Task: estimate the B3LYP result for Y$_{4}$In$_{3}$GaAs$_{8}$O$_{32}$ [I-42m, No. 121].
Answer: volume 12.8 Å³/atom

Q: What does the study of a defect (r2SCAN, against HSE06's band edges) give for a H interstitial in Al$_{4}$B$_{6}$O$_{15}$ [R3, No. 146]?
A: The defect's formation energy in mid-gap, under the growth that favours it is 1.87 eV.

Q: What does r2SCAN+rVV10 give for the (111) facet of TiLa$_{3}$O [Pm-3m, No. 221]?
A: The surface energy is 1.10 J/m2.

Task: estimate the r2SCAN+rVV10 result for ordered Ba0.5Ca0.5TiO3 [No. 38].
Answer: shear modulus 62 GPa and Young's modulus 156 GPa

Q: What does DFT-r2SCAN give for RbTaB2O6 [Pmn21]?
A: The net magnetic moment is 0.00 μB/atom.

Q: What does DFT-r2SCAN give for MgAg$_{4}$CaS$_{4}$ [P-3m1, No. 164]?
A: The volume is 19.8 Å³/atom.

Task: estimate the DFT-r2SCAN result for the (111) facet of CoFe$_{2}$Si [P4/nmm, No. 129].
Answer: surface energy 2.51 J/m2

Task: estimate the DFT-r2SCAN result for RuIn$_{7}$Mg$_{8}$F$_{40}$ [C2, No. 5] (remark: the magnetic order is undecided).
Answer: largest atomic moment 1.88 μB, magnetisation 0.05 T and lead of parallel spins over the best other order 0.0 meV per magnetic atom

Q: What does DFT-HSE06 give for W$_{2}$DyNaO$_{8}$ [P2/c, No. 13] (remark: 4f levels left out)?
A: The calculated least direct gap is 5.14 eV and the calculated band gap with spin-orbit coupling is 5.01 eV.

Task: estimate the DFT-r2SCAN result for a neutral N-site vacancy in TiLaN$_{2}$ [Pmmn, No. 59] (N-rich).
Answer: formation energy 3.24 eV

Task: estimate the a fit to the RPA's screening (on r2SCAN's bands) result for CaAlO$_{4}$B [Ccc2, No. 37].
Answer: inverse range of the screening 1.38 Å⁻¹

Task: estimate the G₀W₀@r2SCAN (with r2SCAN's spin-orbit coupling added) result for BaAg2PbS3 [P21/c].
Answer: calculated least direct gap by G0W0 with spin-orbit coupling 2.44 eV and calculated excess of the least direct gap over the band gap by G0W0 with spin-orbit coupling 0.21 eV

Q: What does r2SCAN+U give for SnMn$_{2}$MgO$_{6}$ [R3, No. 146]?
A: The shear modulus is 78 GPa and the Young's modulus is 202 GPa.

Task: estimate the DFT-r2SCAN result for In$_{5}$As$_{3}$S$_{3}$ [Cm, No. 8].
Answer: volume 28.1 Å³/atom

Q: What does DFT-HSE06 give for Cs2ZnZrSe4 [Fddd]?
A: The calculated least direct gap is 3.43 eV and the calculated band gap with spin-orbit coupling is 3.42 eV.

Task: estimate the DFT-r2SCAN result for In3AsS2 [Immm].
Answer: formation energy -0.49 eV/atom

Task: estimate the r2SCAN+rVV10 result for tetragonal AlNaH$_{4}$.
Answer: shear modulus 16 GPa and Young's modulus 39 GPa

Q: What does DFT-r2SCAN give for the (11-20) facet of Ru$_{3}$Nb$_{2}$Mg [P-3m1, No. 164] (slab: large)?
A: The adsorption energy of O by r2SCAN is -1.851 eV.

Task: estimate the DFT-r2SCAN result for the (001) facet of TlPd$_{5}$P [P4/mmm, No. 123].
Answer: surface energy 1.17 J/m2

Q: What does DFT-r2SCAN give for InBi$_{2}$O$_{4}$F [P2/m, No. 10]?
A: The volume is 14.9 Å³/atom.

Task: estimate the r2SCAN+D4 result for 1T-TiTe2 [P-3m1].
Answer: barrier to sliding 2.74 meV/Å² and barrier to sliding, at the harder gap if there are two 2.74 meV/Å²

Q: What does DFT-HSE06 give for GeSi$_{7}$ [P-43m, No. 215]?
A: The calculated least direct gap is 0.96 eV and the calculated band gap with spin-orbit coupling is 0.93 eV.

Task: estimate the r2SCAN+rVV10 result for ScNaTe$_{2}$ [R-3m, No. 166].
Answer: density 4.72 g/cm³, energy above competing phases -96 meV/atom and cohesive energy 3.99 eV/atom

Task: estimate the DFT-r2SCAN result for the (110) facet of Pt$_{3}$Ge$_{2}$ [Cmcm, No. 63].
Answer: surface energy 1.01 J/m2